Q: What does DFT (r2SCAN) give for skutterudite cobalt triphosphide?
A: The bulk elastic modulus is 158 GPa.
Measurements on CoP3 (Im-3) find a bulk modulus of 152 GPa (skutterudite).

Task: estimate the DFT (r2SCAN) result for monoclinic BeGeO4Pb [Cm].
Answer: volume 13.5 Å³ per atom

Task: estimate the HSE06+D3 result for hexagonal sodium gold telluride NaAuTe [P6_3/mmc].
Answer: formation energy from the elements -0.57 eV atom⁻¹

Q: What does DFT (r2SCAN) give for orthorhombic intermetallic U3Co2Ga3 [Cmcm]?
A: The volumetric mass density is 11.35 g/cm^3, the decomposition energy (negative if stable) is 164 meV atom⁻¹, the cohesive energy Ec is 4.45 eV atom⁻¹ and the electronic DOS g(EF) is 1.07 per eV per atom.

Task: estimate the r2SCAN+rVV10 result for LaMoF7 [Pmmn].
Answer: maximum local magnetic moment 0.96 Bohr magnetons, spontaneous magnetization 0.00 T and min(E_non-FM) − EFM -62.1 meV per magnetic atom

Task: estimate the DFT (r2SCAN) result for tetragonal lithium manganese iron oxide Li2MnFeO4 [I-4m2].
Answer: volume 8.8 Å³ per atom

Task: estimate the r2SCAN+rVV10 result for NaRh2As2 [Pnma].
Answer: formation energy from the elements -0.58 eV atom⁻¹

Task: estimate the DFT (r2SCAN) result for V2H [P-3m1].
Answer: formation energy from the elements -0.01 eV atom⁻¹

Task: estimate the r2SCAN+rVV10 result for orthorhombic BrTa8Te [Amm2].
Answer: volumetric mass density 13.69 g/cm^3, decomposition energy (negative if stable) 83 meV atom⁻¹, cohesive energy Ec 7.21 eV atom⁻¹ and electronic DOS g(EF) 0.79 per eV per atom

Q: What does r2SCAN+D4 give for monoclinic WTe2 (tungsten ditelluride) [P2_1/m]?
A: The total magnetic moment per atom is 0.00 μB per atom.

Q: What does DFT-LDA give for orthorhombic Mg(OH)2 (magnesium hydroxide) [Fdd2] (compare: structure)?
A: The calculated Eg (LDA) is 5.40 eV.

Task: estimate the DFT (r2SCAN) result for trigonal thorium iridium platinum boride ThIrPtB [P3_212].
Answer: volume 17.2 Å³ per atom